Simulation summary

SnGe2O6 (space group C2/c) by r²SCAN → bulk elastic modulus 78 GPa
orthorhombic molybdenum hexafluoride by r2SCAN+rVV10 → bulk elastic modulus 15 GPa
Ni4As3Se5 (space group R3) by r2SCAN+rVV10 → bulk elastic modulus 94 GPa
PtSbTe (space group P213) by PBEsol → bulk elastic modulus 107 GPa
Ba2TaN3 (space group C2/c) by r²SCAN → bulk elastic modulus 66 GPa
ScHf4C5 (space group R-3m) by r²SCAN → bulk elastic modulus 223 GPa
CdAl4As4Se (space group R3m) by r2SCAN+rVV10 → bulk elastic modulus 72 GPa
Na2PdO2 (space group Immm) by r²SCAN → bulk elastic modulus 76 GPa
Bi24Ta2O41 (space group P222) by r²SCAN → bulk elastic modulus 55 GPa
Y3InTe2 (space group Immm) by r²SCAN → bulk elastic modulus 58 GPa
RbCu2TaTe4 (space group Ama2) by r2SCAN+rVV10 → bulk elastic modulus 24 GPa
Cs2Cu2Sb2Se5 (space group P-1) by r2SCAN+rVV10 → bulk elastic modulus 23 GPa
PdCu5Al2 (space group P-4m2) by r²SCAN → bulk elastic modulus 156 GPa
CaTl3 (space group Pm-3m) by r2SCAN+rVV10 → bulk elastic modulus 40 GPa
ordered Sc0.5In0.5N (space group Pna21) by r²SCAN → bulk elastic modulus 143 GPa
LaYTe3 (space group Cmcm) by r²SCAN → bulk elastic modulus 50 GPa
Mg2SnO4 (magnesium orthostannate) (space group P-3m1) by r²SCAN → bulk elastic modulus 112 GPa
CrTiO4(SO4) (space group P3) by r2SCAN+U → bulk elastic modulus 24 GPa
Er3ScS6 (space group P21/m) by r2SCAN+rVV10 → bulk elastic modulus 87 GPa
Ti4TaC4 (space group C2/m) by r²SCAN → bulk elastic modulus 222 GPa
ZnIn2GeAs4 (space group I-42m) by r2SCAN+rVV10 → bulk elastic modulus 65 GPa
ScZrGe4 (space group Amm2) by r²SCAN → bulk elastic modulus 99 GPa
YTa2Os3 (space group P4/mmm) by r²SCAN → bulk elastic modulus 210 GPa
D03 Fe3Co by r²SCAN → bulk elastic modulus 203 GPa
AcPt3 (space group P63/mmc) by r²SCAN → bulk elastic modulus 160 GPa
zincblende zinc oxide by r2SCAN+rVV10 → bulk elastic modulus 154 GPa; vs experimental value: ZnO (wurtzite, P63mc): bulk modulus = 139 GPa
MnFe3Ga2 (space group C2/c) by r²SCAN → bulk elastic modulus 139 GPa
RbMnIO6 (space group P312) by r2SCAN+U → bulk elastic modulus 60 GPa
La4PtIn12 (space group Im-3m) by r²SCAN → bulk elastic modulus 63 GPa
SnGe (space group F-43m) by r²SCAN → bulk elastic modulus 55 GPa
Ba3SeO6 (space group R-3) by r²SCAN → bulk elastic modulus 106 GPa
PdAu7 (space group Fm-3m) by r²SCAN → bulk elastic modulus 158 GPa